Computed values

PBE+U gives Mn2BiVO6 (space group Cmcm) a cell volume per atom of 15.0 A^3/atom.
PBEsol predicts that BiAlO3 (space group P4mm, No. 99) has a mass per unit volume of 8.077 g/cm3, a mean NN distance of 1.933 Å, an a of 3.631 Å, a lattice constant c of 4.429 Å and an Al-site bond length averaged over the 6 nearest neighbours of 1.991 Å. As measured, BiAlO3 (perovskite, R3c) has a density of 8.201 g/cm³ (from unit-cell volume).